Simulation summary

Compound & Case & Functional & Remark & Result \\
\hline
monoclinic hafnium oxide & W interstitial defect, overall spin moment 0 μB when the defect charge is 0, 1 μB when it is -1 & DD-r²SCAN & the spin is unsure; a lower electronic state was found; from an extrapolated curve; such values missed their lab check & relaxation energy (charge -1, from the geometry of charge 0) 1.60 eV; Huang Rhys factor (charge -1, from the geometry of charge 0) 63 \\
a-In–Ga–Zn–O with cation ratio In:Ga:Zn = 1:4:1 & O atom (bonded to 1 In, 1 Ga and 1 Zn at 1.86 to 2.05 Å), pristine, quenched model 7 & r²SCAN with semicore states & such values missed their lab check; a learned potential made the glass & quadrupole coupling C_Q of ¹⁷O 5.12 MHz \\